Calculated properties

When Mn substituting for Ru at the coincidence interface of RuAl(110) with Ti-terminated TiN(111) (one solute atom per 1.64 nm², matched at 13:21 surface cells, rotated by 11.3°, TiN strained by 1.7% and -1.2%) is calculated with r2SCAN (remark: not checked against measurements; an idealized interface, with no sites tried inside the TiN; the conductor would break within itself first), the E_seg^FS, substitutional solute from bulk RuAl to the RuAl fracture surface (negative = bound) is -0.55 eV.